{"compound": "GaAl3Sb4", "space_group": "I-42m", "method": "r2SCAN", "ε_elec from r2SCAN": 11.15}